DFT results

GW (G0W0 from PBE) gives Ba2TiSnO6 [P4/mmm, #123] a computed smallest direct gap of 3.542 eV.
HSE06 hybrid DFT predicts that In5Sn3 [P4/mmm, #123] (remark: doubtful: it relaxed to a cell whose proportions differ from the given one's by over 8%) has an E_f of 0.05 eV per atom.
AM05 gives CsVSe2 [C2/c, #15] (spins ferromagnetic) a density of electronic states g(E) within roughly 0.4 eV on either side of the Fermi level of 0.601 states/eV per atom, a spin polarisation near the Fermi level of -11.22 % and a maximum site-projected spin moment of 0.411 μ_B.
HLE17 gives C5H5NSe3 [P-1, #2] a hole eff. mass (directional harmonic avg.) of 2.926 m_e.
PET-OMat-S (machine-learned potential) predicts that BaCa2GaO4F [I4/mcm, #140] (-1% biaxial strain in the (001) plane) has an average volume per atom of 14.0 A^3/atom.
HSE06+D3(BJ) predicts that VSn3Se8 [P-3m1, #164] (-2.25% biaxial strain in the (0001) plane, other dimensions held) has a net spin moment of 0.08 μ_B/atom.
PET-MAD-S 1.6 (machine-learned potential) predicts that Na5H4F [R-3m, #166] (+1% biaxial strain in the (0001) plane) has a strain energy E_s of 0.501 meV atom⁻¹ and a ⟨σ_∥⟩ (tension positive) of 0.596 GPa.
WC gives θ-aluminium oxide (+1.12% shear strain between [100] and [010]) a hole eff. mass (directional harmonic avg.) of 3.760 m_e, a strain energy E_s of 0.416 meV atom⁻¹ and a shear stress of 1.266 GPa.
HSE06 hybrid DFT predicts that Pt2In [P6_3/mmc, #194] (at 15 GPa) has an average volume per atom of 15.8 A^3/atom.
HSE06 hybrid DFT gives B5SbAs4 [R3m, #160] (remark: doubtful: it includes the strain energy of another functional's geometry) an E_f of 0.01 eV per atom.
OFR2 gives Co2Al3 [P-3m1, #164] a computed band-gap energy of 0.00 eV.
DFT (PBEsol) gives Pb2KCuS2F2 [P-4m2, #115] (on the lattice of Pb2AgCuS2F2) an electron band mass of 0.34 m_e.
DFT (PBEsol) predicts that Nb2MnSe4 [C2/m, #12] (no spin) has an average volume per atom of 17.7 A^3/atom.
rev-vdW-DF2 predicts that C13H10N4O5 [C2, #5] (-1.5% biaxial strain in the (010) plane) has a computed smallest direct gap of 1.981 eV.
HSE06 hybrid DFT predicts that CdRuNi2C [P4/mmm] has an E_f of 0.00 eV per atom.
DFT-LDA gives VWGe4 [C2/m, #12] (-0.8% biaxial strain in the (100) plane) a density of electronic states g(E) within roughly 0.2 eV on either side of the Fermi level of 0.384 states/eV per atom.